Calculated properties

Compound  Space group  System  Theory  Remark  Calculated energy band gap [eV]
MnN  P-62m  -  PBEsol+DMFT  -  0.0
NaLi2LaBi2  P-3m1  -  HSE  -  0.5
CrCuTe4  P2/m  +1.5% biaxial strain in the (100) plane  r²SCAN+rVV10  -  0.0
ZrTiPt2Si2  P-4m2  -  PBEsol+DMFT  -  1.0
Hg2Zn3SSe4  R3m  -  HISS  -  1.3
Cd5STe4  I-4m2  -  HSE  -  1.5
AlSe  Immm  -  HISS  -  0.0
NaZnIrH6  F-43m  -  RS-DDH  -  4.7
Sr2CaIn2As4  C2/m  -  CAM-B3LYP  -  3.3
GaB2N2P  I-4m2  -1.5% biaxial strain in the (110) plane  DD-r²SCANH  -  1.9
ZrV3C4  Pmm2  -  GGA-PBEsol  -  0.0
Mn2FePb  F-43m  -  rMGGAC  not the ground state; doubtful  0.0
NaBr3  P-1  -  GGA-PBEsol  doubtful: it relaxed to a cell whose proportions differ from the given one's by over 8%  1.6
Li2SiF6  P-31m  -  RS-DDH  -  14.5
InGaS2  C2/c  -  evGW0@PBEsol  -  1.0
PdZn2  P-3m1  -  M06-SX  -  0.0
Al3PAs2  Imm2  P = 2 GPa  MN12-SX  -  2.2
TeSe2  C2  -  r²SCAN+D3(BJ)  -  0.8
Na2GeBr2Cl2  Cmmm  +2% uniaxial strain along [010]  PBE0  -  4.4
KLi2P  R3m  -  r²SCAN  -  0.7
Au4Ag2ZnCd  I4/mmm  +1% uniaxial strain along [110]  HSE03  -  0.0
BaCaMo4O8  Amm2  +3.6% strain along [001], no Poisson relaxation  HSE  -  0.0
Sn2MoS2Se4  P-3m1  -  r²SCAN  -  0.0
Na2CuNbS4  I-42m  -  GW (G₀W₀@HSE06)  -  2.1